HSE gives PuOCl (space group P4/nmm) a net spin moment of 1.67 Bohr magnetons per atom. TM gives RuCo4Rh4 (space group Cm) a net spin moment of 0.69 Bohr magnetons per atom. GGA-PBEsol predicts that the (100) surface of TbIr2Ge2 (space group P4/nmm) (6.3 Å film) has a net spin moment of 1.16 Bohr magnetons per atom. r²SCAN gives Ni5Ge (space group Cmmm) a net spin moment of 0.35 Bohr magnetons per atom. r²SCAN gives V2Fe2PtNi3 (space group I4mm) a net spin moment of 0.91 Bohr magnetons per atom. r²SCAN gives the (101) facet of AmOCl (space group P4/nmm) (13.6 Å film) a net spin moment of 2.00 Bohr magnetons per atom. r²SCAN gives a thin (0001)-oriented layer of Ru4Co (about 11 Å thick ({111} on the underlying cubic axes), with Cu for the outermost Ru) (remark: doubtful) a net spin moment of 0.67 Bohr magnetons per atom. SOGGA gives LaFeSnN (space group P4/nmm) a net spin moment of 0.53 Bohr magnetons per atom. sX-LDA gives FeTa2O6 (space group C2/m) a net spin moment of 0.44 Bohr magnetons per atom. optB88-vdW gives the (110) facet of Co3Pt4Cu (space group P4/mmm) (3.8 Å film) a net spin moment of 0.97 Bohr magnetons per atom. BEEF-vdW gives the (100) facet of Fe3PtNi2 (space group Pmma) (5.5 Å film) a net spin moment of 1.76 Bohr magnetons per atom. vdW-DF-C09 gives HfZrMoO6 (space group Cm) a net spin moment of 0.22 Bohr magnetons per atom. TASK gives the (110) facet of RuFeIr4 (space group Pmmm) (8.7 Å film) a net spin moment of 0.47 Bohr magnetons per atom. r2SCAN+rVV10 predicts that NaLiMnI4 (space group I-4) has a net spin moment of 0.71 Bohr magnetons per atom. HSE12s gives TiCu2F8 (space group P-3m1) a net spin moment of 0.18 Bohr magnetons per atom. GGA-PBEsol gives Hf3TiMn3Ir (space group Pmmm) a net spin moment of 0.15 Bohr magnetons per atom.